formula  space group  system  theory  remark  result
orthorhombic La₂SiO₄Se  Pbcm  vacant Si site, under the most favorable growth conditions for the defect  r2SCAN with HSE06 band edges  further charges may be stable  formation energy E_f of the defect with charge 0 for a Fermi level at the top of the valence band 3.57 eV; formation energy E_f of the defect with charge -3 for a Fermi level at the top of the valence band 4.00 eV; formation energy E_f of the defect with charge -4 for a Fermi level at the top of the valence band 4.96 eV
orthorhombic SrRh₅As₂ (011) surface  Immm  Sr-terminated, with Rh beneath  DFT (r2SCAN)  -  WF 2.6 eV
orthorhombic Gd₂HfO₅ (001) surface  Cmcm  Gd-terminated, with O beneath, from the bulk band edges  DFT (r2SCAN)  -  ionisation energy 4.1 eV
triclinic ordered Hf₀.₇₅Zr₀.₂₅O₂  P1  N at the O position, on the 1a site, fractional coordinates 0.81, 0.75, 0.74  r2SCAN with HSE06 band edges  -  emission FWHM at 300 K for electron capture in charge state 0 0.70 eV
murchisite (Cr₅S₆)  -  (10-10) surface plane, Cr₃S₄-terminated, with Cr₄S₄ beneath  DFT (r2SCAN)  -  mean tensile surface stress (τ11 + τ22)/2 0.2 N/m
SiC  -  Ca diffusing interstitially, 4H, q = +2  RPA+ on HSE06's orbitals  this method missed its lab check  diffusion barrier in the (0 0 1) plane 2.85 eV
cubic GaP  -  H in an interstitial position paired with Cd at the Ga position  hybrid DFT (HSE06)  -  defect magnetic moment μ in the q = 0 state 0 μ_B; defect magnetic moment μ in the q = -2 state 0 μ_B
monoclinic SnVI₄  C2/m  -  r2SCAN+U+rVV10  -  formation energy from the elements -0.6 eV/atom
trigonal BaGa₂H₂ (01-11) surface  P-3m1  H-terminated, with Ga beneath  DFT (r2SCAN)  -  mean tensile surface stress (τ11 + τ22)/2 0.3 N/m
Al4TiO8  C2/m  interstitial Al  r2SCAN with HSE06 band edges  further charges may be stable  N_unpaired (q = +3) 0.00; N_unpaired (q = +2) 1
β-ZnC₂O₄  -  vacant Zn site, under the most favorable growth conditions for the defect  r2SCAN with HSE06 band edges  further charges may be stable  defect formation energy E^f for a mid-gap Fermi level 2.40 eV
trigonal Mg₂Ga₂SeS₄  P-3m1  vacant Se site  r2SCAN+rVV10 with HSE06 band edges  further charges may be stable  trap level Et − Ev (2+/+) 1.20 eV; trap depth Ec − Et (2+/+) 0.14 eV; trap level Et − Ev (+/0) 1.31 eV; trap depth Ec − Et (+/0) 0.03 eV